Calculated properties

DFT-PBEsol run on LaPt4CuGa2 (R-3m, #166) finished: near-Fermi-level density of states (DOS, window half-width ≈ 0.2 eV) = 0.396 states/eV per atom